Q: What does mTASK give for a two-dimensional crystal of BiSb3S3Te3 (space group Pm, #6) (number of layers: 1) (remark: doubtful)?
A: The CBM depth below vacuum is 3.6 eV.

Q: What does DFT-PBEsol give for the (100) facet of Hg2ZnSTe2 (space group I-4m2, #119) (4.3-Å-thick slab)?
A: The CBM depth below vacuum is 4.1 eV.